DFT results

Q: What does GGA-PBEsol give for C substituting for N (site 4 of 5) in Hf2ZrTi2N5 (space group Imm2) (20% C)?
A: The density of states within about 0.4 eV of the Fermi energy is 0.346 states/eV per atom.

Task: estimate the r²SCAN result for a neutral B interstitial in Hf2TiCN2 (space group Imm2) (30-atom cell).
Answer: density of states within about 0.4 eV of the Fermi energy 0.303 states/eV per atom

Q: What does optB88-vdW give for Ta3W3C5 (space group Cm, No. 8)?
A: The density of states within about 0.4 eV of the Fermi energy is 0.399 states/eV per atom.

Task: estimate the rev-vdW-DF2 result for a neutral nitrogen vacancy (V_N) (site 1 of 3) in HfZrTiN3 (space group Imm2, No. 44) (30 atoms per supercell).
Answer: density of states within about 0.4 eV of the Fermi energy 0.398 states/eV per atom

Q: What does AM05 give for a neutral cesium vacancy (V_Cs) in cesium superoxide (space group I4/mmm, No. 139) (24-atom supercell at -2% (001) epitaxial strain)?
A: The density of states within about 0.4 eV of the Fermi energy is 1.473 states/eV per atom.

Q: What does GGA-PBE give for Zr2CN (space group C2/m, No. 12)?
A: The density of states within about 0.4 eV of the Fermi energy is 0.286 states/eV per atom.

Q: What does GGA-PBEsol give for CuCoMnNi (space group P4mm, No. 99)?
A: The density of states within about 0.4 eV of the Fermi energy is 1.016 states/eV per atom, the spin polarization near EF is 14.66 % and the maximum local spin moment is 2.449 μB.

Q: What does GGA-PBEsol give for a germanium-for-silicon substitution (Ge_Si) (site 5 of 7) in MoCoNi3Si7 (space group R3m, No. 160) (on 1 of 21 sublattice sites) (remark: doubtful: it relaxed to a cell whose proportions differ from the given one's by over 8%)?
A: The density of states within about 0.4 eV of the Fermi energy is 0.436 states/eV per atom.

Q: What does DFT-LDA give for a tin-for-aluminum substitution (Sn_Al) in Al2Cu (space group P-3m1, No. 164) (on 1 of 18 sublattice sites)?
A: The density of states within about 0.4 eV of the Fermi energy is 0.264 states/eV per atom.

Q: What does GFN1-xTB (tight binding) give for an antimony-for-tungsten substitution (Sb_W) in NbWS4 (space group P-6m2, No. 187) (on 1 of 4 sublattice sites) (remark: doubtful: it relaxed to a cell whose proportions differ from the given one's by over 8%)?
A: The density of states within about 0.4 eV of the Fermi energy is 0.660 states/eV per atom.

Task: estimate the MS2 result for Sr2TaTiO6 (space group Fm-3m).
Answer: density of states within about 0.4 eV of the Fermi energy 0.204 states/eV per atom

Q: What does BLYP give for a neutral carbon vacancy (V_C) (site 1 of 4) in Si5C4Ge (space group Cm, No. 8) (30 atoms per supercell)?
A: The density of states within about 0.4 eV of the Fermi energy is 0.121 states/eV per atom.

Q: What does r²SCAN give for a neutral Cu-on-Mo antisite in WMoCuAl5 (space group P4/mmm) (32-atom cell)?
A: The density of states within about 0.4 eV of the Fermi energy is 0.226 states/eV per atom.

Q: What does r²SCAN+D3(BJ) give for a neutral oxygen interstitial (O_i) in moncheite (platinum ditelluride) (27 atoms per supercell)?
A: The density of states within about 0.4 eV of the Fermi energy is 0.308 states/eV per atom.

Task: estimate the LAK result for a neutral boron vacancy (V_B) in orthorhombic osmium diboride (space group Pmmn, No. 59) (24 atoms per supercell).
Answer: density of states within about 0.4 eV of the Fermi energy 0.169 states/eV per atom

Task: estimate the GGA-PBE result for V substituting for Ti in a sheet of TiSe2 (1 in 12).
Answer: density of states within about 0.4 eV of the Fermi energy 0.326 states/eV per atom, spin polarization near EF 21.88 %, total magnetic moment per cell 1.47 μB and maximum local spin moment 1.147 μB

Q: What does PW91 give for a neutral carbon vacancy (V_C) (next to 6 Hf) in Al4Hf2C5 (space group R-3m, No. 166) (33 atoms per supercell)?
A: The density of states within about 0.4 eV of the Fermi energy is 0.162 states/eV per atom.

Q: What does GGA-PBE give for a tin-for-bismuth substitution (Sn_Bi) in Rb2Sc2Bi2S (space group I4/mmm, No. 139) (on 1 of 10 sublattice sites)?
A: The density of states within about 0.4 eV of the Fermi energy is 0.259 states/eV per atom.

Q: What does DFT-LDA give for RhAl2 (space group P4/mmm)?
A: The density of states within about 0.4 eV of the Fermi energy is 0.381 states/eV per atom.

Q: What does r²SCAN give for Zr2TiPdSi4 (space group Pm, No. 6)?
A: The density of states within about 0.4 eV of the Fermi energy is 0.411 states/eV per atom.

Q: What does PBE+SOC give for a two-dimensional crystal of Nb2TaMoS4Se4?
A: The density of states within about 0.4 eV of the Fermi energy is 0.577 states/eV per atom.

Q: What does GGA-PBE give for a neutral carbon interstitial (C_i) in Ni2Al5 (space group P63/mmc, No. 194) (28 atoms per supercell)?
A: The density of states within about 0.4 eV of the Fermi energy is 0.352 states/eV per atom.

Task: estimate the GGA-PBEsol result for an oxygen-for-nitrogen substitution (O_N) (next to 3 Hf and 3 Ti) in HfTi3N4 (space group R-3m, No. 166) (on 1 of 16 sublattice sites).
Answer: density of states within about 0.4 eV of the Fermi energy 0.385 states/eV per atom

Q: What does AM05 give for Si4Ge3Sn (space group P3m1, No. 156)?
A: The density of states within about 0.4 eV of the Fermi energy is 0.082 states/eV per atom.

Task: estimate the r²SCAN result for a neutral Cu vacancy (9-fold site) in Cu2Sb (space group P4/nmm) (24-atom cell).
Answer: density of states within about 0.4 eV of the Fermi energy 0.312 states/eV per atom

Q: What does GGA-PBEsol give for neutral manganese on the zirconium site (Mn_Zr) in cubic Laves phase ZrMn2 (24 atoms per supercell) (remark: doubtful)?
A: The density of states within about 0.4 eV of the Fermi energy is 1.284 states/eV per atom and the total magnetic moment per cell is 13.84 μB.

Q: What does r²SCAN give for VSi3C4 (space group P3m1, No. 156)?
A: The density of states within about 0.4 eV of the Fermi energy is 0.190 states/eV per atom, the spin polarization near EF is 41.72 % and the maximum local spin moment is 0.630 μB.

Task: estimate the DFT-LDA result for Ni2Cu2N (space group P4/mmm, No. 123) (remark: doubtful).
Answer: density of states within about 0.4 eV of the Fermi energy 0.676 states/eV per atom and spin polarization near EF -24.28 %

Q: What does r²SCAN give for ditantalum silicide (space group Ibam, No. 72) ((100) biaxial strain, ε∥ = -1%)?
A: The density of states within about 0.4 eV of the Fermi energy is 0.523 states/eV per atom.

Task: estimate the r²SCAN+rVV10 result for epsilon-AuSn2.
Answer: density of states within about 0.4 eV of the Fermi energy 0.360 states/eV per atom

Q: What does GGA-PBE give for a zirconium-for-niobium substitution (Zr_Nb) (site 2 of 2) in NbMoN2 (space group P3m1, No. 156) (on 1 of 8 sublattice sites)?
A: The density of states within about 0.4 eV of the Fermi energy is 0.322 states/eV per atom.

Q: What does r²SCAN give for Si3C2Ge (space group I-4m2, No. 119)?
A: The density of states within about 0.4 eV of the Fermi energy is 0.163 states/eV per atom.